DFT results

When the acid dissociation [Al(C₃H₂O₄)(H₂O)₄]⁺ ⇌ [Al(C₃H₂O₄)(OH)(H₂O)₃] + H⁺ in water (ligand, in any protonation state: malonate) is calculated with PBE0-D3(BJ)/SMD//B3LYP-D4 with 12 explicit outer waters (remark: the same calculation in ωB97M-V/SMD missed its lab check; the method's mean absolute error on like measurements is 2.2 log units), the −log₁₀ K_a (T = 25 °C) is 6.8.
When the aqueous equilibrium [BaF(H2O)7]⁺ + H2O ⇌ [BaF(OH)(H2O)7] + H⁺ is calculated with ωB97M-V/SMD//B3LYP-D4 with no outer waters and a literature proton hydration energy (remark: this method missed its lab check; the method's mean absolute error on like measurements is 4.1 log units), the −log₁₀ K_a (T = 25 °C) is 18.7 and the standard Gibbs free energy change for the reaction at 25 °C is 107.0 kJ mol⁻¹.
When the reaction [SeO(OH)₂](aq) ⇌ [SeO₂(OH)]⁻(aq) + H⁺(aq) is calculated with PBE0-D3(BJ)/SMD//B3LYP-D4 with no outer waters and a literature proton hydration energy (remark: the same calculation in ωB97M-V/SMD missed its lab check; the method's mean absolute error on like measurements is 4.1 log units), the −log₁₀ K_a (T = 25 °C) is 5.9.
We ran r2SCAN-D4/SMD//B3LYP-D4 with no outer waters and a literature proton hydration energy on the aqueous-phase deprotonation [Ni(H₂O)₆]³⁺ → [Ni(OH)(H₂O)₅]²⁺ + H⁺ (remark: the same calculation in ωB97M-V/SMD missed its lab check; the method's mean absolute error on like measurements is 4.0 log units; a ligand is largely a radical, so the oxidation state is only formal) and found that its −log₁₀ K_a (T = 25 °C) is -12.8.
We ran PBE0-D3(BJ)/SMD//B3LYP-D4 with 12 explicit outer waters on the aqueous equilibrium [Ce(H2PO4)(H2O)8]³⁺ ⇌ [Ce(H2PO4)(OH)(H2O)6]²⁺ + H2O + H⁺ (ligand, in any protonation state: phosphate) (remark: the same calculation in ωB97M-V/SMD missed its lab check; the method's mean absolute error on like measurements is 2.2 log units) and found that its −log₁₀ K_a (T = 25 °C) is -4.2.
When the aqueous equilibrium C3H12N2²⁺ ⇌ C3H11N2⁺ + H⁺ (ligand, in any protonation state: 1,3-diaminopropane) is calculated with ωB97M-V/SMD//B3LYP-D4 with 12 explicit outer waters (remark: the method's mean absolute error on like measurements is 1.1 log units; a structure keeps a stray imaginary mode), the −log₁₀ K_a (T = 25 °C) is 10.3 and the standard Gibbs free energy change for the reaction at 25 °C is 58.8 kJ mol⁻¹.
When the ionization of [Ga(CH₃N₅)(OH)(H₂O)₄]²⁺ in water to H⁺ and the conjugate base [Ga(CH₃N₅)(OH)₂(H₂O)₃]⁺ (ligand, in any protonation state: 5-aminotetrazolate) is calculated with DLPNO-CCSD(T)/CBS//B3LYP-D4 plus ωB97M-V/SMD solvation with no outer waters and a literature proton hydration energy (remark: the same calculation in ωB97M-V/SMD missed its lab check; the method's mean absolute error on like measurements is 4.4 log units), the −log₁₀ K_a (T = 25 °C) is 2.2.
We ran r2SCAN-D4/SMD//B3LYP-D4 with no outer waters and a literature proton hydration energy on the ionization of [Zn(H₂O)₆]²⁺ in water to H⁺ and the conjugate base [Zn(OH)(H₂O)₅]⁺ (remark: the same calculation in ωB97M-V/SMD missed its lab check; the method's mean absolute error on like measurements is 4.0 log units) and found that its −log₁₀ K_a (T = 25 °C) is 9.2.
When the acid dissociation [Cu(C₆H₅N₃)(H₂O)₅]²⁺ ⇌ [Cu(C₆H₄N₃)(H₂O)₄]⁺ + H₂O + H⁺ in water (ligand, in any protonation state: benzotriazole) is calculated with ωB97M-V/SMD//B3LYP-D4 with no outer waters and a literature proton hydration energy (remark: this method missed its lab check; the method's mean absolute error on like measurements is 4.1 log units; a structure keeps a stray imaginary mode), the −log₁₀ K_a (T = 25 °C) is 2.3 and the standard Gibbs free energy change for the reaction at 25 °C is 13.4 kJ mol⁻¹.
When the reaction [WOF₄(H₂O)](aq) ⇌ [WOF₄(OH)]⁻(aq) + H⁺(aq) is calculated with ωB97M-V/SMD//B3LYP-D4 with 12 explicit outer waters (remark: this method missed its lab check; the method's mean absolute error on like measurements is 1.6 log units), the −log₁₀ K_a (T = 25 °C) is -3.4 and the standard Gibbs free energy change for the reaction at 25 °C is -19.4 kJ mol⁻¹.
We ran ωB97M-V/C-PCM//B3LYP-D4 with no outer waters and a literature proton hydration energy on the ionization of [In(C₅H₇O₂)(H₂O)₄]²⁺ in water to H⁺ and the conjugate base [In(C₅H₇O₂)(OH)(H₂O)₃]⁺ (ligand, in any protonation state: acetylacetonate) (remark: the same calculation in ωB97M-V/SMD missed its lab check; a structure keeps a stray imaginary mode) and found that its −log₁₀ K_a (T = 25 °C) is -5.1.
When the aqueous equilibrium NH4⁺ ⇌ NH3 + H⁺ is calculated with DLPNO-CCSD(T)/CBS//B3LYP-D4 plus ωB97M-V/SMD solvation with no outer waters and a literature proton hydration energy (remark: the same calculation in ωB97M-V/SMD missed its lab check; the method's mean absolute error on like measurements is 3.2 log units), the −log₁₀ K_a (T = 25 °C) is 7.8.
When the reaction [Ge(H₃SiO₄)(OH)₃] + H₂O ⇌ [Ge(H₃SiO₄)(OH)₄]⁻ + H⁺ in aqueous solution (ligand, in any protonation state: silicate) is calculated with PBE0-D3(BJ)/SMD//B3LYP-D4 with no outer waters and a literature proton hydration energy (remark: the same calculation in ωB97M-V/SMD missed its lab check; the method's mean absolute error on like measurements is 4.1 log units), the −log₁₀ K_a (T = 25 °C) is 9.9.
We ran ωB97M-V/SMD//B3LYP-D4 with 12 explicit outer waters on the reaction [Si(C₂H₄NO₂)(OH)₃] + H₂O ⇌ [Si(C₂H₄NO₂)(OH)₄]⁻ + H⁺ in aqueous solution (ligand, in any protonation state: glycinate) (remark: this method missed its lab check; the method's mean absolute error on like measurements is 1.6 log units) and found that its −log₁₀ K_a (T = 25 °C) is 8.2 and its standard Gibbs free energy change for the reaction at 25 °C is 46.7 kJ mol⁻¹.
When the aqueous equilibrium [As(OH)2(H2O)]⁺ ⇌ [As(OH)3] + H⁺ is calculated with ωB97M-V/SMD//B3LYP-D4 with 12 explicit outer waters plus a DLPNO-CCSD(T) correction found without them (remark: the same calculation in ωB97M-V/SMD missed its lab check; the method's mean absolute error on like measurements is 1.9 log units; a structure keeps a stray imaginary mode), the −log₁₀ K_a (T = 25 °C) is -2.1.
When the loss of H⁺ and H₂O from [Ni(C₂HO₄)(H₂O)₅]⁺ to give [Ni(C₂O₄)(H₂O)₄] in water (ligand, in any protonation state: oxalate) is calculated with ωB97M-V/C-PCM//B3LYP-D4 with no outer waters and a literature proton hydration energy (remark: the same calculation in ωB97M-V/SMD missed its lab check), the −log₁₀ K_a (T = 25 °C) is -1.3.
When the aqueous equilibrium [MoO2(C2O4)(OH)(H2O)]⁻ ⇌ [MoO3(C2O4)]²⁻ + H2O + H⁺ (ligand, in any protonation state: oxalate) is calculated with ωB97M-V/SMD//B3LYP-D4 with no outer waters and a literature proton hydration energy (remark: this method missed its lab check; the method's mean absolute error on like measurements is 4.1 log units), the −log₁₀ K_a (T = 25 °C) is 3.1 and the standard Gibbs free energy change for the reaction at 25 °C is 17.9 kJ mol⁻¹.
When the reaction [Si(C₂O₄)₂(H₂O)₂](aq) ⇌ [Si(C₂O₄)₂(OH)(H₂O)]⁻(aq) + H⁺(aq) (ligand, in any protonation state: oxalate) is calculated with ωB97M-V/C-PCM//B3LYP-D4 with no outer waters and a literature proton hydration energy (remark: the same calculation in ωB97M-V/SMD missed its lab check), the −log₁₀ K_a (T = 25 °C) is -12.3.
We ran DLPNO-CCSD(T)/CBS//B3LYP-D4 plus ωB97M-V/SMD solvation with no outer waters and a literature proton hydration energy on the ionization of [Al(C₂HO₄)(H₂O)₄]²⁺ in water to H⁺ and the conjugate base [Al(C₂O₄)(H₂O)₄]⁺ (ligand, in any protonation state: oxalate) (remark: the same calculation in ωB97M-V/SMD missed its lab check; the method's mean absolute error on like measurements is 4.4 log units) and found that its −log₁₀ K_a (T = 25 °C) is -8.0.
When the loss of H⁺ and H₂O from [Cu(C₃H₄N₂)(H₂O)₂]⁺ to give [Cu(C₃H₄N₂)(OH)] in water (ligand, in any protonation state: imidazole) is calculated with ωB97M-V/C-PCM//B3LYP-D4 with no outer waters and a literature proton hydration energy (remark: the same calculation in ωB97M-V/SMD missed its lab check), the −log₁₀ K_a (T = 25 °C) is 6.1.
We ran ωB97M-V/C-PCM//B3LYP-D4 with no outer waters and a literature proton hydration energy on the aqueous equilibrium [PdCl2(H2O)2] ⇌ [PdCl2(OH)(H2O)]⁻ + H⁺ (remark: the same calculation in ωB97M-V/SMD missed its lab check) and found that its −log₁₀ K_a (T = 25 °C) is 4.0.
We ran ωB97M-V/SMD//B3LYP-D4 with 12 explicit outer waters on the aqueous equilibrium [LaF(H2O)8]²⁺ ⇌ [LaF(OH)(H2O)6]⁺ + H2O + H⁺ (remark: this method missed its lab check; the method's mean absolute error on like measurements is 1.6 log units) and found that its −log₁₀ K_a (T = 25 °C) is 10.6 and its standard Gibbs free energy change for the reaction at 25 °C is 60.5 kJ mol⁻¹.
When the formation of [NbO(HPO₄)(OH)₂(H₂O)]⁻ from aqueous [NbO(H₂PO₄)(OH)₂(H₂O)₂] with release of H₂O and H⁺ (ligand, in any protonation state: phosphate) is calculated with PBE0-D3(BJ)/SMD//B3LYP-D4 with 12 explicit outer waters (remark: the same calculation in ωB97M-V/SMD missed its lab check; the method's mean absolute error on like measurements is 2.2 log units), the −log₁₀ K_a (T = 25 °C) is 3.4.
We ran PBE0-D3(BJ)/SMD//B3LYP-D4 with no outer waters and a literature proton hydration energy on the reaction [Si(C₆H₅O₂)(OH)₃](aq) ⇌ [Si(C₆H₄O₂)(OH)₃]⁻(aq) + H⁺(aq) (ligand, in any protonation state: catecholate) (remark: the same calculation in ωB97M-V/SMD missed its lab check; the method's mean absolute error on like measurements is 4.1 log units) and found that its −log₁₀ K_a (T = 25 °C) is 5.4.
We ran ωB97M-V/SMD//B3LYP-D4 with no outer waters and a literature proton hydration energy on the ionization of [In(NO₃)(H₂O)₅]²⁺ in water to H⁺ and the conjugate base [In(NO₃)(OH)(H₂O)₄]⁺ (ligand, in any protonation state: nitrate) (remark: this method missed its lab check; the method's mean absolute error on like measurements is 4.1 log units) and found that its −log₁₀ K_a (T = 25 °C) is -1.1 and its standard Gibbs free energy change for the reaction at 25 °C is -6.4 kJ mol⁻¹.
When the aqueous equilibrium [VOCl2(OH)(H2O)2] ⇌ [VO2Cl2]⁻ + 2 H2O + H⁺ is calculated with ωB97M-V/SMD//B3LYP-D4 with 12 explicit outer waters plus a DLPNO-CCSD(T) correction found without them (remark: the same calculation in ωB97M-V/SMD missed its lab check; the method's mean absolute error on like measurements is 1.9 log units; a species may have a lower form; a large T1 diagnostic), the −log₁₀ K_a (T = 25 °C) is -2.2.
We ran r2SCAN-D4/SMD//B3LYP-D4 with no outer waters and a literature proton hydration energy on the loss of H⁺ from C₅H₂F₆O₂ to give C₅HF₆O₂⁻ in water (ligand, in any protonation state: hexafluoroacetylacetonate) (remark: the same calculation in ωB97M-V/SMD missed its lab check; the method's mean absolute error on like measurements is 3.4 log units) and found that its −log₁₀ K_a (T = 25 °C) is 0.3.
When the reaction [Ge(C₆H₆O₇)(OH)₂(H₂O)](aq) ⇌ [Ge(C₆H₅O₇)(OH)₂(H₂O)]⁻(aq) + H⁺(aq) (ligand, in any protonation state: citrate) is calculated with ωB97M-V/C-PCM//B3LYP-D4 with no outer waters and a literature proton hydration energy (remark: the same calculation in ωB97M-V/SMD missed its lab check), the −log₁₀ K_a (T = 25 °C) is -5.3.
We ran PBE0-D3(BJ)/SMD//B3LYP-D4 with 12 explicit outer waters on the ionization of [Zn(C₆H₅N₃)(H₂O)₅]²⁺ in water to H⁺ and the conjugate base [Zn(C₆H₄N₃)(H₂O)₅]⁺ (ligand, in any protonation state: benzotriazole) (remark: the same calculation in ωB97M-V/SMD missed its lab check; the method's mean absolute error on like measurements is 2.2 log units) and found that its −log₁₀ K_a (T = 25 °C) is 2.5.
When the reaction [GeCl₃(OH)₂]⁻ + H₂O ⇌ [GeCl₃(OH)₃]²⁻ + H⁺ in aqueous solution is calculated with PBE0-D3(BJ)/SMD//B3LYP-D4 with 12 explicit outer waters (remark: the same calculation in ωB97M-V/SMD missed its lab check; the method's mean absolute error on like measurements is 2.2 log units), the −log₁₀ K_a (T = 25 °C) is 6.9.
When the ionization of [Sn(C₃H₄N₂)(H₂O)₃]²⁺ in water to H⁺ and the conjugate base [Sn(C₃H₄N₂)(OH)(H₂O)₂]⁺ (ligand, in any protonation state: pyrazole) is calculated with PBE0-D3(BJ)/SMD//B3LYP-D4 with no outer waters and a literature proton hydration energy (remark: the same calculation in ωB97M-V/SMD missed its lab check; the method's mean absolute error on like measurements is 4.1 log units), the −log₁₀ K_a (T = 25 °C) is 0.4.
We ran ωB97M-V/C-PCM//B3LYP-D4 with no outer waters and a literature proton hydration energy on the reaction [TaF(OH)₅]⁻(aq) ⇌ [TaOF(OH)₄]²⁻(aq) + H⁺(aq) (remark: the same calculation in ωB97M-V/SMD missed its lab check) and found that its −log₁₀ K_a (T = 25 °C) is 15.2.